Computed values

Compound  Space group  Method  Result  measured
Ta4W3  I4/mmm  DFT-r2SCAN  ρ_calc 17.80 g/cm³; energy above the lowest-energy combination of other phases 7 meV per atom; DOS at E_F 0.89 per eV per atom  -
CoNiO2  R-3m, no. 166  DFT-r2SCAN  ρ_calc 6.73 g/cm³; energy above the lowest-energy combination of other phases 63 meV per atom; crystal binding energy relative to isolated atoms 4.89 eV/atom  -
Rb5Ni2Pd3F15  P4/mmm  r2SCAN+U  ρ_calc 5.10 g/cm³; energy above the lowest-energy combination of other phases 9 meV per atom  -
IrSiTa  F-43m, no. 216  r2SCAN+rVV10  ρ_calc 12.95 g/cm³; energy above the lowest-energy combination of other phases 78 meV per atom; crystal binding energy relative to isolated atoms 7.72 eV/atom  -
LiMn2NSe  P4/mmm, no. 123  DFT-r2SCAN  ρ_calc 5.03 g/cm³; energy above the lowest-energy combination of other phases 120 meV per atom; crystal binding energy relative to isolated atoms 3.86 eV/atom  -
CrFeNi2  P4_2/mmc, no. 131  DFT-r2SCAN  ρ_calc 8.18 g/cm³; energy above the lowest-energy combination of other phases 92 meV per atom; crystal binding energy relative to isolated atoms 4.36 eV/atom; DOS at E_F 0.69 per eV per atom  -
GaSe  P63mc  DFT-PBE  ρ_calc 4.30 g/cm³; energy above the lowest-energy combination of other phases -92 meV per atom; crystal binding energy relative to isolated atoms 3.22 eV/atom  GaSe (hexagonal, P63/mmc): density 5.03 g/cm³
alpha-platinum dioxide  P-3m1, no. 164  DFT-r2SCAN  ρ_calc 10.46 g/cm³; energy above the lowest-energy combination of other phases 54 meV per atom; crystal binding energy relative to isolated atoms 4.36 eV/atom  density 10.2 g/cm³
ferroelectric perovskite cadmium titanate  Pna2_1, no. 33  DFT-r2SCAN  ρ_calc 6.27 g/cm³; energy above the lowest-energy combination of other phases 26 meV per atom; crystal binding energy relative to isolated atoms 5.38 eV/atom  CdTiO3 (orthorhombic, Pnma): density 6.5 g/cm³ (298 K)
Hg3S4Tl2  P3m1, no. 156  DFT-PBEsol  ρ_calc 7.96 g/cm³  -
lithium digermanate (Li2Ge2O5)  Ccc2, no. 37  DFT-r2SCAN  ρ_calc 3.52 g/cm³; crystal binding energy relative to isolated atoms 4.79 eV/atom  -
Cl6MnNb  C2/c, no. 15  r2SCAN+U+rVV10  ρ_calc 3.01 g/cm³; energy above the lowest-energy combination of other phases 41 meV per atom  -
LaO6Ta2  Pmma, no. 51  DFT-r2SCAN  ρ_calc 7.94 g/cm³; energy above the lowest-energy combination of other phases 38 meV per atom; crystal binding energy relative to isolated atoms 7.38 eV/atom; DOS at E_F 0.34 per eV per atom  -
Ge2Li4N6Sr3  C2/m, no. 12  DFT-r2SCAN  ρ_calc 4.46 g/cm³; crystal binding energy relative to isolated atoms 3.94 eV/atom  -
KRuF6  R-3  DFT-r2SCAN  ρ_calc 3.64 g/cm³; energy above the lowest-energy combination of other phases -165 meV per atom; crystal binding energy relative to isolated atoms 3.94 eV/atom  -
Al4C5Zr2  R-3m, no. 166  DFT-PBE  ρ_calc 4.36 g/cm³; energy above the lowest-energy combination of other phases 34 meV per atom; crystal binding energy relative to isolated atoms 6.32 eV/atom; DOS at E_F 0.19 per eV per atom  -